Computed values

When wurtzite zinc sulfide in P6_3mc is calculated with LDA (VWN) (remark: doubtful: it includes the strain energy of another functional's geometry), the energy relative to the zinc blende structure is 2.61 meV/atom.
We ran TPSS on silicon carbide (SiC) in P-6m2 (remark: doubtful: it includes the strain energy of another functional's geometry) and found that its energy relative to the zinc blende structure is 1334 meV/atom.